Computed values

We ran DFT-r2SCAN on rhombohedral TaCaN2 (R-3m) and found that its V/N is 12 Å3/atom.

We ran DFT-PBEsol on YbHg (Pm-3m) (remark: doubtful) and found that its density of states within about 0.2 eV of the Fermi energy is 2.098 states/eV per atom and its mean magnitude of the group velocity on the Fermi surface is 1.832 10⁵ m/s.

When the (100) surface of CaNi2O5 (Pmmn) (7.2 Å film) is calculated with DFT-PBEsol, the largest local magnetic moment (spin contribution) is 0.642 μB.

We ran DFT-r2SCAN on Rh on the Si site in B2 ruthenium monosilicide (1 in 16) and found that its unit-cell parameter a is 2.921 angstrom, its doped-site bond distance d_avg, averaged over the 8 nearest neighbours is 2.584 angstrom and its volume change per atom is 0.770 %.

We ran vdW-DF3-opt1 on the monoclinic SnCsFBr2(010) surface (P21/m) (8.7 Å film) (remark: doubtful: the cells may differ in a second way, such as a distortion that only some of them made, so their differences needn't come from the stated change) and found that its ionization energy is 5.8 eV.

When the orthorhombic ordered NbNiGe0.5Si0.5(010) surface (Pmc21) (7.1 Å film) is calculated with HSE12, the E_vac − EF is 4.3 eV.

When the monoclinic Cu4BaP2(110) surface (C2/m) (11.4 Å film) is calculated with MS0 (remark: doubtful: it includes the strain energy of another functional's geometry), the specific surface energy is 0.8 J m⁻².

When the monoclinic ordered NaCl0.8Br0.2(110) surface (C2/m) (7.6 Å film) is calculated with DFT (LDA), the ionization energy is 6.6 eV.